DFT results

compound  space group  system  theory  electron work function [eV]  experimental value
ZrTiGe2Te2  P4mm  (001) surface, ending in Te over Ti  r2SCAN+rVV10  4.99  -
ErRhSn  No. 189  (11-21) slab, top layer Rh, then Sn  r2SCAN  4.26  -
CoRu7  P-6m2  (10-10) surface, ending in 2 Ru over 2 Ru and 2 Ru  r2SCAN  4.72  -
Sc8As4Se3  No. 12  (001) slab, top layer Sc4AsSe3, then Sc4As3  r2SCAN  3.25  -
Tb6FeSb2  No. 189  (0001) slab, top layer Tb3Fe, then Tb3Sb2  r2SCAN+rVV10  3.05  -
MoSn2  No. 180  (0001) slab, top layer half a plane of Sn, then Sn  r2SCAN  4.52  -
Ti3Se4  P63/m  (10-10) surface, ending in Se over Se and Se  r2SCAN  4.81  -
Cu3AsSe3S  Cm  (001) surface, ending in CuAs over SeS  r2SCAN  4.68  -
ZrTe3  No. 11  (101) slab, top layer Te, then Te and Te  r2SCAN+rVV10  4.73  -
TmCoGa5  No. 123  (100) slab, top layer half a plane of Ga, then TmCoGa2  r2SCAN  4.45  -
Nb21S8  I4/m  (110) surface, ending in half a plane of Nb over Nb and S  r2SCAN  3.75  -
inverse perovskite Sc3InC  -  (100) slab, top layer ScIn, then Sc2C  r2SCAN  3.53  -
HfRhGa  No. 189  (10-10) slab, top layer Ga, then Rh  r2SCAN  4.74  -
beta-Mo2N  -  (110) slab, top layer Mo2N, then Mo2N  r2SCAN  4.09  Mo2N (phase not stated): work function = 5.33 eV
Ca6Ag3Ge5  Cm  (001) surface, ending in CaGe over CaGe, CaGe, CaGe and Ca  r2SCAN  3.45  -
zinc-blende GeSi  No. 216  (111) slab, top layer Si, then Ge  r2SCAN  4.76  -
NiPt2O6  No. 162  (0001) slab, top layer Ni, then 3 O  r2SCAN  5.27  -
La2Ni2GeSi  No. 187  (10-12) slab, top layer NiSi, then 2 La  r2SCAN  3.51  -
TiCrC2  P63/mmc  (0001) surface, ending in Ti over C  r2SCAN  4.32  -
AlB2-type TiB2  -  (10-11) slab, top layer B, then Ti  r2SCAN  4.52  TiB2 (P6/mmm): work function = 4.19 eV
SrP3  No. 12  (110) slab, top layer Sr, then P  r2SCAN  3.67  -
La2MgRuO6  No. 148  (10-11) slab, top layer half a plane of Ru, then O  r2SCAN  3.81  -
Tb6FeBi2  No. 189  (10-10) slab, top layer Tb, then Bi and Tb  r2SCAN+rVV10  3.20  -
YPt2Si  No. 62  (010) slab, top layer half a plane of Pt, then Pt  r2SCAN  4.52  -
Ca3Ni4Si4  No. 217  (211) slab, top layer Ca (out of CaNiSi), then Si  r2SCAN  2.87  -
CaPd2Al3  No. 191  (0001) slab, top layer CaPd6Al3, then Ca2Al6  r2SCAN  4.25  -
CaMg2Ag2Sn2  R-3m  (10-11) surface, ending in Sn over Mg  r2SCAN  4.28  -
Ni7PtSi8  P-1  (010) surface, ending in Ni over Si, Ni and Si  r2SCAN  4.83  -
SrAgGa6  No. 123  (001) slab, top layer Ga, then 2 Ga  r2SCAN  4.00  -
HoCuIn  No. 189  (10-10) slab, top layer In, then Cu  r2SCAN  4.37  -
Y3Mg3Ir2Pd  P-62m  (10-10) surface, ending in Y over Ir  r2SCAN  2.98  -
Sr2Bi3  No. 52  (010) slab, top layer Bi, then Sr  r2SCAN+rVV10  3.44  -